Computed values

| compound | system | method | Bader partial charge on the yttrium atom [e] | summed ligand Bader charge [e] | outward shift of the Y atom [Å] | shortest Y–surface bond length [Å] | number of remaining Y–surface bonds |
|---|---|---|---|---|---|---|---|
| fluorinated (111) facet of bixbyite Y2O3 carrying 3.1 F per square nanometre | top Y atom (originally bonded to 3 O and 3 F) carrying 1 TMEDA (TMEDA = tetramethylethylenediamine), cell area 1.94 nm² | r²SCAN+rVV10 | 2.26 | 0.06 | 0.17 | 2.22 | 6 |